Simulation summary

| Formula | System | Theory | Remark | Result |
|---|---|---|---|---|
| F-terminated α-Al2O3(0001) (10.2 F/nm²) | ligand transfer F* + SiCl2(CH3)2 → Cl* + SiFCl(CH3)2, which hands Cl to a top Al atom (originally bonded to 2 O and 2 F), A = 1.37 nm² per surface cell | HSE06-D3(BJ)//r2SCAN+rVV10 | r2SCAN+rVV10 missed its lab check on barriers; the starting site has a lower form | E(TS) − E(adsorbed state) 0.53 eV; TS energy relative to separated reactants -0.18 eV; reverse activation barrier relative to the adsorbed products 0.57 eV; effective activation energy E_a,eff (largest uphill climb from any state to a later one, desorption included) 0.53 eV |
| alpha-silicon nitride | Bi_Si defect, 6c site, 4-fold coordinated by nitrogen, average site–N distance 1.74 Å | G0W0@r2SCAN + r2SCAN relaxation energies | spin-orbit coupling matters here, and is left out; a charge may not be stable; an unsure finite-size correction; the carriers may be the host's own; the host's gap may be too narrow; not converged with the cell's size; not checked against measurements | (−4/−3) thermodynamic transition level above the valence band edge 6.50 eV; (−5/−4) thermodynamic transition level above the valence band edge 6.39 eV |